First-principles data

ordered AlP$_{0.5}$Sb$_{0.5}$ in R3m, (11$\bar{2}$0) surface plane, 6.2 Å film by HSE06 => calculated E$_{g}$ (direct) 0.631 eV